Formula & Symmetry & System & Theory & Remark & Result \\
\hline
alpha-cristobalite SiO$_{2}$ (101) surface carrying 4.9 × 10¹⁴ single silanols/cm² & - & band of the antisymmetric C-H stretch of CH2 bonded to two C (one mode per cell) at the reacting site after the step Ru(chd)(CO)3 → Ru(chd)(CO)2* + CO (chd = 1,3-cyclohexadiene), A$_{cell}$ = 1.6 nm² & rev-vdW-DF2 & such values missed their lab check in r2SCAN+rVV10; the product may have lower forms & harmonic normal-mode frequency 2979 cm^-1 \\
a-InGaO (In:Ga = 1:1) & - & O atom (neighbours Ga at 1.83 Å (which has 4 O), Ga at 1.86 Å (5 O), In at 2.16 Å (6 O)), quenched sample no. 6, free of defects & HSE06 ΔSCF on r2SCAN geometries & not checked against measurements; a learned potential made the glass & core-electron binding energy shift ΔCEBE of O 1s from the O mean in the defect-free film 0.35 eV \\
HCO adsorbed on PF$_{3}$-precovered Rh(111) with 3.0 PF$_{3}$ per nm² & - & lateral cell area: 1.01 nm² & rev-vdW-DF2 & - & q$_{ads}$ (Bader) -0.36 e; change in surface work function after adsorption -0.06 eV; highest harmonic vibrational frequency of the adsorbate 2872 cm^-1 \\
single interstitial Au atom in a-La$_{2}$O$_{3}$ & - & q = +1, midgap Fermi level, mean over the most stable site in each supercell & PBEsol on r2SCAN geometries & not checked against measurements; a learned potential made the glass; the glass settled further in some cells & solution energy relative to bulk Au 0.84 eV; E$_{sol}$ (ref. free Au atom) -2.89 eV \\
Cl-adsorbed Ir(100) (θ = 6.8 Cl/nm², initially adsorbate-free surface) & - & reaction HCl(g) → Cl(surface) + 1/2 H2(g), A = 1.18 nm² per surface cell & r2SCAN+rVV10 & this method missed its lab check & mean ΔE$_{rxn}$ from zero up to this coverage -1.35 eV \\
gas-phase oxidative addition Rh(acac)(cod) + SiH$_{2}$Cl$_{2}$ -> Rh(SiH$_{2}$Cl)(acac)(cod)Cl (acac = acetylacetonate, cod = 1,5-cyclooctadiene) & - & acac: acetylacetonate, cod: 1,5-cyclooctadiene & ωB97X-D3(BJ) & a species has a lower, rearranged form & entropy of reaction at 298 K and 1 bar -188.5 J/(mol K); ΣZPE(products) − ΣZPE(reactants) 8.3 kJ mol⁻¹ \\
V_O–2F complex near the interface of SiO$_{2}$ on the polar GaN faces & - & 0.7 Å inside the a-SiO$_{2}$ layer, measured from interface 1 with the Ga-face (0001) of GaN & HSE06 & one site in one model; not checked against measurements & binding energy (positive if bound) relative to 2 separate atoms of interstitial F 4.2 Å into the amorphous SiO2 (Fermi level at the VBM of GaN) 5.32 eV \\
m-hafnium oxide & - & P$_{i}$ defect, direction-averaged, q = +3, n$_{def}$ = 1e20 cm⁻³, carrier-phonon scattering not included & PBEsol (partly with r2SCAN force constants) + T-matrix and Boltzmann transport & the same calculation in r2SCAN missed its lab check on dopants that give free carriers; the defect's scattering is probably a little low; the host's anharmonic force constants fit less well than usual & lattice thermal conductivity suppression (1 − κ$_{L}$/κ$_{L}$,0) at 300 K 26 %; extra thermal resistivity at T = 300 K 26 m K/kW \\
amorphous indium gallium zinc oxide with an atomic ratio of In:Ga:Zn = 3:1:1 & - & In atom (bonded to 6 O; 3.99 Å from the defect) at an O vacancy with one H 2.1 Å away (charge -1; as H on metal; the missing O was bonded to 1 In and 3 Zn; the metals nearest to the vacant site are Zn at 1.6 Å, Zn at 1.9 Å, In at 2.0 Å, Zn at 2.7 Å and Zn at 3.3 Å) & r²SCAN & such values missed their lab check, which had only other elements; a learned potential made the glass; it may ionize in a larger cell; metals trap two of the electrons, and in HSE06 such forms are almost never as stable as charge +1 & ¹¹⁵In nuclear quadrupole coupling constant (C_Q) 138 MHz; electric field gradient asymmetry parameter 0.73 \\
a single Mo adatom on monolayer h-BN under 1.5% of biaxial tension & - & - & r2SCAN+rVV10 & this method missed its lab check on barriers; a barrier under about 0.01 eV isn't resolved & hopping barrier along the easiest diffusion direction 0.003 eV \\
2H-MoS$_{2}$:Hf (P63/mmc, [Hf] = 7.7×10²⁰ cm⁻³, 4.17% of Mo sites) & - & layered bulk crystal, periodic neutral dopants, pristine r2SCAN+rVV10 cell, no SOC & TASK on r2SCAN+rVV10 geometries & not checked against measurements; its carriers just fill a band of the ordered array, and might be free in a random alloy & calculated bandgap from the top of the filled bands to the bottom of the empty bands in the doped cell, on the sampled k-mesh 0.203 eV \\
a-Si$_{3}$N$_{4}$ surface at coverages of 4.3 nm⁻² for NH$_{2}$ and 4.3 nm⁻² for NH & - & etch step (*N)2Si(OH)2 + H2O(g) + H2O(g) → (*N)Si(OH)3 + *NH + H2O(g) (H2O breaking the Si-N back bond, with a second H2O as the proton's relay; once the site has reacted with 1 H2O), central Si with r(Si–O) = 1.63, 1.66 Å and r(Si–N) = 1.75, 1.79 Å before reaction, scissile bond 1.75 Å, A$_{cell}$ = 1.16 nm² & r2SCAN+rVV10 & its edge-sharing tetrahedra may be unusually reactive; one patch of a glass that a learned potential made; one site of one small amorphous model; the surface is metastable, as it has a lower form & calculated post-step slab gap (thin slab, incl. surface states, free of gaseous products) 3.87 eV \\
reaction Al(CH3O)* → Al* + CH3O* on Al-terminated D023-ZrAl3(110) & - & - & optB88-vdW//rev-vdW-DF2 & the same calculation in rev-vdW-DF2 missed its lab check; the barrier may be far too high, as the top wasn't joined to the reactant; no saddle, as the path falls straight to the products & energy barrier of the proposed pathway from the adsorbed reactant 0.26 eV \\
amorphous indium gallium zinc oxide with an atomic ratio of In:Ga:Zn = 1:2:1 & - & Zn atom (with a share of the trapped electrons; neighbours O at 1.97, 2.02 and 2.22 Å; nearest metal Ga at 2.44 Å; 2.02 Å from the defect) at an O vacancy with one H 2.4 Å away (charge -1; as H on metal; the missing O was bonded to 3 Ga; the metals nearest to the vacant site are Ga at 1.4 Å, Zn at 2.0 Å, Ga at 2.3 Å, Zn at 3.0 Å and Ga at 3.2 Å) & r2SCAN ΔSCF & not checked against measurements; a learned potential made the glass; metals trap two of the electrons, and in HSE06 such forms are almost never as stable as charge +1; without the cell's charged background, about 0.2 eV higher per unit of positive charge & core-electron binding energy shift ΔCEBE of Zn 2p from the Zn mean in the defect-free film 0.10 eV \\
uncovered (111) face of aluminum & - & band of the Al-N stretch of N bonded to Al, two C and Hf (mixed with the motion of the slab's own bonds; one mode per cell) at the reacting site after the step Hf(NMe2)4 → Hf(NMe2)3* + NMe2*, A$_{cell}$ = 1.1 nm² & rev-vdW-DF2 & not checked against measurements; the product may have lower forms & IR intensity per cell from the dynamic dipole normal to the surface 0.6 km/mol \\
near-interfacial As-centered dangling bond (back-bond atoms: 2 Ga) in Al$_{2}$O$_{3}$-covered, As-terminated GaAs(001) & - & 0.7 Å into the GaAs from interface 1, the upper As-terminated (001) face of GaAs against Al2O3, total charge 0, reaction: As-H + H′2 → As-H′ + HH′ & RPBE & one path at one site in one model; an end point may not be fully relaxed; the path dips below its end; not checked against measurements & ΔE$_{rxn}$ -0.02 eV \\
diffusion of the interstitial N in bulk C11b WSi2 & - & - & r²SCAN & not checked against measurements & activation barrier for migration 0.89 eV \\
reduced-density amorphous InGaZnO$_{4}$ (ρ = 4.75 g cm⁻³) & - & O atom (neighbours Ga at 1.90 Å (which has 4 O), Zn at 1.97 Å (4 O), In at 2.16 Å (5 O), In at 2.42 Å (5 O)), quenched sample no. 5, free of defects, convolved with a 1 eV broadening function, energies calibrated on the observed peak of ZnO & r2SCAN with half a core hole & such values missed their lab check; a learned potential made the glass & rising-edge energy at 0.25 Mb in the O K-edge absorption spectrum 531.87 eV; E$_{centroid}$ (O K-edge XAS, 528–548 eV) 538.85 eV; position of the 1st of 4 absorption peaks at the O K edge 534.8 eV; hν at the 2nd of 4 O K-edge absorption maxima 536.3 eV; hν at O K-edge XAS peak 3 of 4 539.3 eV; location of the 4th of 4 maxima in the O K-edge absorption cross-section 543.3 eV \\
clean Ru(0001) single-crystal surface & - & ordered monolayer of the phosphonic acid C7H9O3P (R-PO(OH)2 → RPO3H* + ½ H2, R = benzyl), 3.97 × 10¹⁴ molecules/cm², 2 per cell & optB88-vdW on rev-vdW-DF2 geometries & not checked against measurements; noisy by about 0.05 eV & Φ$_{bare}$ 5.33 eV \\
TaAl$_{3}$ (tantalum trialuminide) & I4/mmm, tetragonal & D0₂₂, shear on (001) in the [010] direction under P = 4 GPa, remaining stresses relaxed, stress and strain relative to the hydrostatic reference & r²SCAN & past the first instability in r2SCAN & τ$_{true}$ at shear strain γ = 24.5% 21.1 GPa; τ$_{true}$ at shear strain γ = 28% 21.8 GPa; τ$_{true}$ at shear strain γ = 30% 21.9 GPa; τ$_{true}$ at shear strain γ = 31.5% 21.9 GPa; τ$_{true}$ at shear strain γ = 32.4% 21.6 GPa; τ$_{true}$ at shear strain γ = 33.2% 20.6 GPa \\
clean AlN(10-10) surface & - & ordered monolayer of the carboxylic acid C7HF5O2 (R-COOH → RCOO* + H*, R = pentafluorophenyl, H* on a surface anion) & rev-vdW-DF2 & this kind of calculation missed its lab check & packing density with the lowest energy per molecule among 2.59, 3.24 and 4.32 3.24 molecules/nm² \\
amorphous indium gallium zinc oxide with an atomic ratio of In:Ga:Zn = 4:1:1 & - & O atom (neighbours In at 2.10 Å (which has 6 O), In at 2.22 Å (6 O), In at 2.24 Å (6 O), In at 2.30 Å (5 O); 2.74 Å from the defect) at an O vacancy holding one H (charge -1; as H on metal; the missing O was bonded to 4 In; nearest metals In at 1.9 Å, In at 1.9 Å, In at 2.2 Å, In at 2.7 Å and In at 3.9 Å) & HSE06 on r2SCAN geometries & such values missed their lab check; a learned potential made the glass; it may ionize in a larger cell; metals trap two of the electrons, and in HSE06 such forms are almost never as stable as charge +1 & C_Q(¹⁷O) -3.09 MHz; electric field gradient asymmetry parameter 0.48 \\
reaction AlH3(N(CH3)3)* → AlH2(N(CH3)3)* + H* on Al/Rh-terminated RhAl(110) precovered with 11.9 F per nm² & - & lateral cell area: 1.01 nm² & RPBE//rev-vdW-DF2 & the layer has a lower arrangement that the search missed; the saddle has no imaginary mode on a rigid slab; the surface itself rearranges; counts from the reactant's rearranged layer; may include a further rebuilding of the surface; any barrier to entering the layer is left out; the saddle is mainly another motion than the bond's breaking & transition-state energy referenced to the vapor-phase reactant -2.81 eV \\
monoclinic arsenic triselenide & - & Ag$_{i}$ defect, each chemical potential set to the energy per atom of the pure element & r2SCAN+rVV10 with HSE06 band edges & a lower state may be missing; not checked against measurements & formation energy with the Fermi level at midgap 0.37 eV; energetically most favorable charge state, Fermi level halfway between VBM and CBM 1 e \\